{"formula": "In5 Rb1 S8", "sg": "C2/m, #12", "xc": "r2SCAN", "computed minimum direct energy gap [eV]": 2.04}